First-principles data

crystal & space group & method & volume [Å³ per atom] \\
\hline
AgBO2 & I-42d & SCAN+rVV10 & 9 \\